GaAs (F-43m) with Tl on 6.25% of the Ga sites (1.4×10²¹ cm⁻³), periodic array of neutral dopants, at the undoped r2SCAN lattice / r2SCAN / mean linear lattice strain if the cell were freed: 0.627 % / linear lattice strain per dopant density: 4.57 Å³
Ca-doped GaAs (F-43m, 6.9×10²⁰ cm⁻³, 3.12% of Ga sites substituted), periodic array of neutral dopants, at the undoped r2SCAN lattice / r2SCAN / mean linear lattice strain if the cell were freed: 0.507 % / linear lattice strain per dopant density: 7.38 Å³
cubic SrTiO3 (Pm-3m) containing 6.2×10²⁰ cm⁻³ substitutional Ta on Ti sites (3.7% site fraction), periodic array of neutral dopants, at the undoped r2SCAN lattice / r2SCAN (remark: not checked against measurements; forms that distort the whole host were lower) / mean linear lattice strain if the cell were freed: 0.140 % / linear lattice strain per dopant density: 2.25 Å³ / calculated change in the band gap from the dopants' lattice strain alone: -0.009 eV
GaP (space group F-43m) doped with Se to 1.5×10²¹ cm⁻³ (6.25% substitution of P), periodic array of neutral dopants, at the undoped r2SCAN lattice / r2SCAN (remark: not checked against measurements; rough, as the carriers share unlike valleys) / mean linear lattice strain if the cell were freed: 0.303 % / linear lattice strain per dopant density: 1.97 Å³ / calculated change in the band gap from the dopants' lattice strain alone: 0.015 eV
wurtzite CdS (P63mc) with Ga on 6.25% of the Cd sites (1.2×10²¹ cm⁻³), periodic array of neutral dopants, at the undoped r2SCAN+rVV10 lattice / r2SCAN (remark: not checked against measurements) / mean linear lattice strain if the cell were freed: -0.129 % / lattice strain along c if the cell were freed: -0.174 % / lattice strain perpendicular to c if the cell were freed: -0.107 % / linear lattice strain per dopant density: -1.03 Å³ / calculated change in the band gap from the dopants' lattice strain alone: 0.011 eV
GaN (P63mc) with Cl on 2.78% of the N sites (1.2×10²¹ cm⁻³), periodic array of neutral dopants, at the undoped r2SCAN lattice / r2SCAN (remark: not checked against measurements) / mean linear lattice strain if the cell were freed: 0.936 % / lattice strain along c if the cell were freed: 1.138 % / lattice strain perpendicular to c if the cell were freed: 0.836 % / linear lattice strain per dopant density: 7.67 Å³ / calculated change in the band gap from the dopants' lattice strain alone: -0.198 eV
Ge-doped BP (F-43m, 6.7×10²⁰ cm⁻³, 1.56% of P sites substituted), periodic array of neutral dopants, at the undoped r2SCAN lattice / r2SCAN (remark: not checked against measurements) / mean linear lattice strain if the cell were freed: 0.078 % / linear lattice strain per dopant density: 1.17 Å³ / calculated change in the band gap from the dopants' lattice strain alone: 0.003 eV
GaAs (F-43m) with Zr on 3.12% of the Ga sites (6.9×10²⁰ cm⁻³), periodic array of neutral dopants, at the undoped r2SCAN lattice / r2SCAN / mean linear lattice strain if the cell were freed: 0.329 % / linear lattice strain per dopant density: 4.79 Å³
AlAs (space group F-43m) doped with Si to 1.4×10²¹ cm⁻³ (6.25% substitution of As), periodic array of neutral dopants, at the undoped r2SCAN lattice / r2SCAN (remark: not checked against measurements) / mean linear lattice strain if the cell were freed: 0.073 % / linear lattice strain per dopant density: 0.54 Å³ / calculated change in the band gap from the dopants' lattice strain alone: 0.003 eV
S-doped AlP (F-43m, 7.6×10²⁰ cm⁻³, 3.12% of P sites substituted), periodic array of neutral dopants, at the undoped r2SCAN lattice / r2SCAN (remark: not checked against measurements) / mean linear lattice strain if the cell were freed: -0.102 % / linear lattice strain per dopant density: -1.34 Å³ / calculated change in the band gap from the dopants' lattice strain alone: -0.005 eV
ZnO (P63mc) with Pb on 2.78% of the Zn sites (1.2×10²¹ cm⁻³), periodic array of neutral dopants, at the undoped r2SCAN lattice / r2SCAN (remark: not checked against measurements) / mean linear lattice strain if the cell were freed: 0.514 % / lattice strain along c if the cell were freed: 0.684 % / lattice strain perpendicular to c if the cell were freed: 0.428 % / linear lattice strain per dopant density: 4.37 Å³ / calculated change in the band gap from the dopants' lattice strain alone: -0.026 eV
GaP (F-43m) with Tl on 3.12% of the Ga sites (7.7×10²⁰ cm⁻³), periodic array of neutral dopants, at the undoped r2SCAN lattice / r2SCAN (remark: not checked against measurements) / mean linear lattice strain if the cell were freed: 0.319 % / linear lattice strain per dopant density: 4.14 Å³ / calculated change in the band gap from the dopants' lattice strain alone: 0.016 eV
ZnSe (F-43m) with Cl on 1.56% of the Se sites (3.4×10²⁰ cm⁻³), periodic array of neutral dopants, at the undoped r2SCAN lattice / r2SCAN (remark: not checked against measurements) / mean linear lattice strain if the cell were freed: 0.162 % / linear lattice strain per dopant density: 4.73 Å³ / calculated change in the band gap from the dopants' lattice strain alone: -0.021 eV